RbMgAuTe2 (C2/m)
functional: DFT-r2SCAN
a-axis length: 6.821 Å
unit cell dimension b: 15.28 Å
unit-cell parameter c: 6.640 Å